* Cl-covered Ir(111) at a coverage of 15.7 Cl atoms/nm², starting from the clean surface, 0.76 nm² slab cell: r2SCAN+rVV10 (remark: a rebuilt layer, which a real surface needn't reach) number of broken back bonds in the cell 17
* half-OH, half-H terminated Si(100)-(2×1) surface (one of each per dimer, every OH on the same side of the row) with F in place of 3.4 OH per nm², 1.18 nm² slab cell: r2SCAN+rVV10 number of broken back bonds in the cell 0.0
* hydroxylated monoclinic HfO2(001), with 7.6 bridging OH per nm², after replacing 1.9 OH per nm² by Cl, 1.05 nm² slab cell: r2SCAN+rVV10 number of broken back bonds in the cell 0.0
* initially clean amorphous Al2O3 with 7.2 O atoms per nm² each replaced by 2 Cl, 1.11 nm² slab cell: r2SCAN+rVV10 (remark: a rebuilt layer, which a real surface needn't reach; one patch of a glass that a learned potential made) number of broken back bonds in the cell 7
* initially bare Si0.5Ge0.5(100), with buckled dimers (p(2×2)), after adsorbing 4.9 Br per nm², 1.23 nm² slab cell: r2SCAN+rVV10 (remark: one random arrangement of the alloy) number of broken back bonds in the cell 0.0
* initially clean, siloxane-terminated α-quartz SiO2(0001) surface after adsorption of 3.5 HBr molecules per nm², 1.44 nm² slab cell: r2SCAN+rVV10 (remark: a rebuilt layer, which a real surface needn't reach) number of broken back bonds in the cell 20
* initially bare anatase TiO2(101), after replacing 0.9 O per nm² by S, 1.16 nm² slab cell: r2SCAN+rVV10 number of broken back bonds in the cell 0.0
* (10-10)-oriented wurtzite ZnO with 3.0 HF/nm² adsorbed on a previously adsorbate-free surface, 1.34 nm² slab cell: r2SCAN+rVV10 number of broken back bonds in the cell 0.0
* β-Si3N4(0001) with 6.0 NH2 and 6.0 NH per nm², after replacing 2.0 NH2 per nm² by Cl, 1.50 nm² cell: r2SCAN+rVV10 number of broken back bonds in the cell 0.0
* initially bare NiAl(110), after adsorbing 26.0 O per nm², 0.92 nm² cell: r2SCAN+rVV10 (remark: a rebuilt layer, which a real surface needn't reach) number of broken back bonds in the cell 100
* Br-covered Al(110) at a coverage of 8.9 Br atoms/nm², starting from the clean surface, 0.90 nm² slab cell: r2SCAN+rVV10 (remark: a rebuilt layer, which a real surface needn't reach) number of broken back bonds in the cell 7
* 4H-SiC(0001), with one H on each top Si atom, after adsorbing 6.1 O per nm², 0.98 nm² cell: r2SCAN+rVV10 (remark: a rebuilt layer, which a real surface needn't reach; on the hexagonally stacked one of this polytype's two terraces; this coverage is unstable against its neighbours, or a lower structure was missed) number of broken back bonds in the cell 50